Computed values

RhF3 (rhodium(III) fluoride) (space group R-3c), calculated at 300 K; r²SCAN; third- to second-order force ratio F3/F2 in percent at classical thermal displacements 16; four-phonon percentage of the total scattering rate of heat-carrying phonons 10; coherence contribution to lattice thermal conductivity in percent 2
AlBaH5 (space group Pna21); r²SCAN; maximum thickness-shear electromechanical coupling coefficient k² 6.6 %; maximum e31,f 0.65 C m⁻²; maximum harvesting FOM (e31,f)²/(ε_0ε_r) 3.2 GPa